Calculated properties

Crystal; Case; Functional; Remark; Result
initially bare TiN(100), after 5.6 exchanges per nm² of N for O; one impact of a neutral 25 eV Ar atom, incident along the normal, aimed at a point 0.1 Å from the highest Ti atom, on a line that passes 0.10 Å from Ti 0.2 Å below the top and 1.94 Å from N at the top, slab at 0 K; r2SCAN molecular dynamics; "not checked against measurements; one trajectory, not a mean"; number of broken bonds remaining in the slab 0.00
Br-Si(100)(2×1) with one Si-Br bond on each dimer atom; one impact of a neutral 25 eV Ne atom, incident along the normal, on a line that passes 0.93 Å from Br 2.1 Å above the top and 0.70 Å from Si at the top, slab at 0 K; r2SCAN molecular dynamics; "not checked against measurements; one trajectory, not a mean"; "number of the slab's original bonds that stay broken between surviving atoms after relaxing 2; count of newly formed bonds among the remaining slab atoms after relaxation 2"
free monolayer of h-BN; one impact of a neutral 5 eV O atom, incident along the normal, aimed at a point 0.1 Å from the highest B atom, on a line that passes 0.10 Å from B at the top and 1.38 Å from N at the top, slab at 0 K; r2SCAN molecular dynamics; "not checked against measurements; one trajectory, not a mean"; number of broken bonds remaining in the slab 0.00
GaN (0001) bearing three Cl atoms for each four Ga atoms of the top layer; one impact of a neutral 15 eV Ar atom, incident along the normal, aimed at a point 0.1 Å from the highest atom, which is Cl, on a line that passes 0.13 Å from Cl 2.1 Å above the top and 0.40 Å from Ga at the top, slab at 0 K; PBEsol molecular dynamics; "not checked against measurements; one trajectory, not a mean"; "number of the slab's original bonds that stay broken between surviving atoms after relaxing 4; count of newly formed bonds among the remaining slab atoms after relaxation 4"